Simulation summary

transition-state theory on optB88-vdW//r²SCAN+rVV10 gives the reaction C2H5S2* → C2H4 + HS* + S* at a full inhibitor layer of 1,2-ethanedithiol (bound by ethanedithiol → C2H5S2* + ½ H2; 3.4 per nm²) on TiN (100), bare (1.78 nm² periodic slab model) (remark: r2SCAN+rVV10 missed its lab check on layers' densities and losses; a structure isn't fully relaxed; the reference surface relaxed to a lower form; with estimated vibrations) a forward activation energy from the Arrhenius equation at 250 °C of 1.50 eV, a log10(kf/s⁻¹) at 250 °C of 0.2 and a log₁₀ of the forward reaction rate per surface site (s⁻¹) at 250 °C, back reaction ignored of 0.2.
transition-state theory on rev-vdW-DF2//r²SCAN+rVV10 predicts that the reaction Mo(CO)6 → Mo(CO)5* + CO on aminated monoclinic HfO2(001), with 3.8 bridging NH2 and 3.8 bridging OH per nm² (1.06 nm² cell, gas at 10 Pa) (remark: this method missed its lab check on sticking probabilities; the slab has a lower form) has a log10(net TOF / s⁻¹) at 150 °C, without competing reactions of -11.8, a log10(net TOF / s⁻¹) at 250 °C, without competing reactions of -9.6, a log10(net TOF / s⁻¹) at 350 °C, without competing reactions of -8.0 and a log10(net TOF / s⁻¹) at 450 °C, without competing reactions of -6.9.
r²SCAN+rVV10 predicts that H2O adsorbed on a full inhibitor layer of isopropanol (bound by iPrOH → C3H7O* + ½ H2; 4.0 per nm²) on clean W(110) (1.48 nm² periodic slab model) (remark: includes a rearrangement of the surface) has a dipole moment change per cell upon adsorption (positive end outward = positive) of 0.01 e Å, a ΔWF upon adsorption of -0.01 eV, a zero-point vibrational energy correction to E_ads of 0.09 eV and a ΔS_ads (harmonic, 250 °C, 1 bar) of -149 J/(mol K).
transition-state theory on r²SCAN+rVV10 gives the reaction O-H* + Mo(MeCp)(CO)2(NO) → O-Mo(CO)2(NO)* + MeCpH (Mo(MeCp)(CO)2(NO) = dicarbonyl(methylcyclopentadienyl)(nitrosyl)molybdenum) at a full inhibitor layer of acetic acid (bound by AcOH + OH* → C2H3O2* + H2O; 3.4 per nm²) on a-SiO₂ with an OH site density of 4.1 sites/nm² (surface cell area 1.45 nm², p = 10 Pa) (remark: not checked against measurements; one patch of a glass that a learned potential made; the slab has a lower form; with estimated vibrations) a log10 A (s⁻¹), reaction from the adsorbed state, 250 °C of 12.8 and a log10[k(250 °C)/s⁻¹] for the adsorbed precursor state reacting of -10.2.
r²SCAN+rVV10 gives dicobalt hexacarbonyl tert-butylacetylene adsorbed on a full inhibitor layer of aniline (bound by aniline → C6H6N* + ½ H2; 1.9 per nm²), less one molecule per cell, on clean Ru(0001) (1.57 nm² periodic slab model) a minimum interatomic distance between C of the adsorbed molecule and Ru of the substrate surface of 2.06 Å, a height of the precursor's Co relative to the undisturbed layer's topmost non-H atom of 0.1 Å and a net charge of the adsorbed molecule by Bader charge analysis of -2.63 e.
transition-state theory on optB88-vdW//r²SCAN+rVV10 predicts that the reaction Ru(tmm)(CO)3 → Ru(tmm)(CO)3* (between the inhibitors; Ru(tmm)(CO)3 = tricarbonyl(trimethylenemethane)ruthenium) at a full inhibitor layer of trimethoxy(propyl)silane (bound by Si(nPr)(OMe)3 → SiC6H15O3* + ½ H2; 1.4 per nm²) on clean Co(0001) (surface cell area 1.47 nm², p = 10 Pa) (remark: not checked against measurements; from a constrained structure, not a true saddle; the top may be a constrained point on the way into the layer; with estimated vibrations) has a log10(net TOF / s⁻¹) at 150 °C, without competing reactions of -0.3, a log10(net TOF / s⁻¹) at 250 °C, without competing reactions of -0.4 and a log10(net TOF / s⁻¹) at 350 °C, without competing reactions of -0.4.
transition-state theory on r²SCAN+rVV10 predicts that triisobutylaluminium adsorbed on clean Cu(111) (1.48 nm² periodic slab model) has an Arrhenius activation energy of molecular desorption at 250 °C of 1.86 eV, a log10 of the prefactor of molecular desorption in s⁻¹ at 250 °C of 18.6, a log10 of the rate constant for non-dissociative desorption in s⁻¹ at 150 °C of -3.7, a log10 of the rate constant for non-dissociative desorption in s⁻¹ at 250 °C of 0.6, a log10 of the rate constant for non-dissociative desorption in s⁻¹ at 350 °C of 3.5 and a log10 of the rate constant for non-dissociative desorption in s⁻¹ at 450 °C of 5.5.
transition-state theory on HSE06-D3(BJ)//r²SCAN+rVV10 predicts that the reaction Ru(tmm)(CO)3 → Ru(tmm)(CO)2* + CO (Ru(tmm)(CO)3 = tricarbonyl(trimethylenemethane)ruthenium) at a full inhibitor layer of butylphosphonic acid (bound by BuPO3H2 + OH* → PC4H10O3* + H2O; 3.4 per nm²) on a-MoO₃ with 4.1 OH/nm² (Mo native oxide model) (surface cell area 1.46 nm², p = 10 Pa) (remark: not checked against measurements; from a constrained structure, not a true saddle; one patch of a glass that a learned potential made; with estimated vibrations) has a log10[k(250 °C)/s⁻¹] for the adsorbed precursor state reacting of -9.9.
r²SCAN+rVV10 gives the reaction Mo(NtBu)2(NMe2)2 → C12H29MoN4* + H* (by C-H scission; Mo(NtBu)2(NMe2)2 = bis(tert-butylimido)bis(dimethylamido)molybdenum) on model ruthenium native oxide, disordered RuO₂ on Ru(0001), OH density 3.8 per nm² (1.57 nm² periodic slab model) (remark: this method missed its lab check on barriers; includes a change of the surface's moments; one patch of a glass that a learned potential made) a surface reaction barrier starting from the adsorbed state of 1.08 eV.
HSE06-D3(BJ)//r²SCAN+rVV10 gives the reaction N-H* + HfCp(NMe2)3 → N-Hf(C5H5)(NMe2)2* + HNMe2 (HfCp(NMe2)3 = (cyclopentadienyl)tris(dimethylamido)hafnium) on Si(100)-(2×1) with one Si–NH₂ and one Si–H per dimer and all Si–NH₂ sites along the same edge of the row (1.18 nm² periodic slab model) (remark: not checked against measurements) a reaction energy from the separated reactants to the adsorbed products of -0.88 eV, an energy of the separated products relative to the separated reactants of -0.81 eV and an E_des of the gaseous product of 0.07 eV.
optB88-vdW//r²SCAN+rVV10 predicts that bis(cyclopentadienyl)ruthenium adsorbed on clean Ir(111) (1.02 nm² periodic slab model) (remark: not checked against measurements; crowded by its periodic images; the adsorbed molecule has a nearly broken bond) has an adsorption energy for molecular (undissociated) adsorption, negative if favorable of -2.00 eV.
transition-state theory on rev-vdW-DF2//r²SCAN+rVV10 gives the reaction Mo(CO)6 → Mo(CO)5* + CO at a full inhibitor layer of octylphosphonic acid (bound by OctPO3H2 + NH2* → PC8H18O3* + NH3; 4.3 per nm²), less one molecule per cell, on amorphous Si₃N₄ film surface with NH₂ and NH site densities of 4.3 and 4.3 nm⁻², respectively (surface cell area 1.16 nm², p = 10 Pa) (remark: not checked against measurements; a structure isn't fully relaxed; from a constrained structure, not a true saddle; its edge-sharing tetrahedra may be unusually reactive; one patch of a glass that a learned potential made; the final products' energy is unknown; the reference layer relaxed to a lower form; the slab has a lower form; with estimated vibrations) a log10(net TOF / s⁻¹) at 150 °C, without competing reactions of -67.3, a log10(net TOF / s⁻¹) at 250 °C, without competing reactions of -54.5 and a log10(net TOF / s⁻¹) at 350 °C, without competing reactions of -45.8.
optB88-vdW//r²SCAN+rVV10 gives the reaction Si-H* + Mo(PhEt)2 → Si-Mo(PhEt)(PhEt·H)* (Mo(PhEt)2 = bis(ethylbenzene)molybdenum) on H-terminated 4H-SiC(0001) (one H per surface Si atom) (0.98 nm² periodic slab model) (remark: r2SCAN+rVV10 missed its lab check on barriers; a higher saddle may lie on the way; a lower path may exist; crowded by its periodic images; on the hexagonally stacked one of this polytype's two terraces; other bonds change too) a surface reaction barrier starting from the adsorbed state of 3.08 eV.
transition-state theory on rev-vdW-DF2//r²SCAN+rVV10 gives MoO2Cl2 adsorbed on a full inhibitor layer of butanethiol (bound by BuSH → C4H9S* + ½ H2; 5.0 per nm²) on Mo(110)-(2×1)-O (0.5 ML, threefold hollow sites) (1.82 nm² periodic slab model) (remark: not checked against measurements; with estimated vibrations) a log10 of the rate constant for non-dissociative desorption in s⁻¹ at 250 °C of 12.2.